Simulation summary

compound	case	theory	remark	Al 2p3/2 XPS binding energy referred to the vacuum level of the surface before adsorption and calibrated to a single measured peak [eV]
bare α-Al2O3(0001)	surface Al atom (bonded to 3 O, and to F of the adsorbate; 0.7 Å above the adsorbate-free surface's top heavy atom) beside reacted CF2 (split into CF (on Al and O) and F (on Al)), coverage 0.73 per nm²	r2SCAN ΔSCF on r2SCAN+rVV10 geometries	its lab check passed, but had no case like this; its calibration, in a metal, may not carry over; other products may be lower	79.04